{"compound": "tetragonal ordered ScAs0.5Sb0.5(110) surface", "space_group": "P4/mmm", "system": "11.2-Å-thick slab", "method": "GGA-PBEsol", "work function [eV]": 4.50}
{"compound": "tetragonal Ir4RhAl5(110) surface", "space_group": "P4/mmm", "system": "8.5-Å-thick slab", "method": "rMS-RPBEl", "work function [eV]": 5.02}
{"compound": "orthorhombic AgNbSe3(100) surface", "space_group": "Cmcm", "system": "5.2-Å-thick slab", "method": "r²SCAN", "work function [eV]": 5.49}
{"compound": "hexagonal MgCu3Ga2(10-10) surface", "space_group": "P63/mmc", "system": "7.2-Å-thick slab", "method": "HSE", "work function [eV]": 4.22}